Computed values

| compound | system | theory | remark | net growth per cycle (GPC) of Al at 200 °C [atoms/nm²] | net growth per cycle (GPC) of Cu at 200 °C [atoms/nm²] |
|---|---|---|---|---|---|
| thermal ALD of CuAl on Al/Cu-terminated η2-CuAl(001) (axes b < c < a) from Cu(hfac)(vtms), then Al(CH3)3, then H2 | doses: 10 Pa for 2 s then 100 Pa for 10 s then 100 Pa for 10 s, with 5 s purges, hfac: hexafluoroacetylacetonate, vtms: vinyltrimethylsilane, SiC5H12 | a mean-field microkinetic model on r2SCAN+rVV10//rev-vdW-DF2 (worse than guessing on published processes) | this model missed its lab check; the precursor already loosens a ligand as it lands; the model has no sink for the precursor's carbon, so any that stays limits growth; saturation is unsure, as dense layers rebuild the surface; no growth of CuAl, with solid Al2O3 favoured; that may be false, as this functional puts deposition too far uphill | 0.00 | 0.00 |